* SiSSe (space group C2/m, monoclinic): PET-OMat-S+D3(BJ) (machine-learned potential) (remark: without LO-TO splitting) highest phonon wavenumber at q = 0 (without LO–TO splitting) 564 cm^-1
* In4TeSe2S (space group Cm, monoclinic), -4.5% biaxial strain in the (100) plane, other dimensions held: r2SCAN+D3(BJ) (remark: without LO-TO splitting) highest phonon wavenumber at q = 0 (without LO–TO splitting) 297 cm^-1
* Sn2Pb2CdTe5 (space group Imm2, orthorhombic): DFT-PBEsol (remark: without LO-TO splitting) highest phonon wavenumber at q = 0 (without LO–TO splitting) 121 cm^-1
* TiSeTe (space group P-3m1): rVV10 (remark: without LO-TO splitting) highest phonon wavenumber at q = 0 (without LO–TO splitting) 277 cm^-1
* In3AsS2 (space group Immm, orthorhombic): SevenNet-0 (machine-learned potential) (remark: without LO-TO splitting) highest phonon wavenumber at q = 0 (without LO–TO splitting) 201 cm^-1
* SnCu7 (space group Fm-3m, cubic): HSE12 (remark: without LO-TO splitting) highest phonon wavenumber at q = 0 (without LO–TO splitting) 240 cm^-1
* NiCo2W (space group I4/mmm, tetragonal): DFT-HSE06 (remark: without LO-TO splitting) highest phonon wavenumber at q = 0 (without LO–TO splitting) 272 cm^-1
* MgLa2GeO6 (space group R-3), at 10 GPa: DFT-HSE06 (remark: without LO-TO splitting) highest phonon wavenumber at q = 0 (without LO–TO splitting) 794 cm^-1
* Zn2AcPN4 (space group I-42m, tetragonal): DFT-PBEsol (remark: without LO-TO splitting) highest phonon wavenumber at q = 0 (without LO–TO splitting) 843 cm^-1
* La2GeTiO6 (space group R-3, rhombohedral): MACE-MPA-0 (machine-learned potential) (remark: without LO-TO splitting) highest phonon wavenumber at q = 0 (without LO–TO splitting) 586 cm^-1
* LiCsTeO4 (space group F-43m, cubic): DFT-PBEsol (remark: without LO-TO splitting) highest phonon wavenumber at q = 0 (without LO–TO splitting) 838 cm^-1
* ordered W0.25Mo0.75N (space group Pmm2, orthorhombic): MACE-MPA-0 (machine-learned potential) (remark: without LO-TO splitting) highest phonon wavenumber at q = 0 (without LO–TO splitting) 631 cm^-1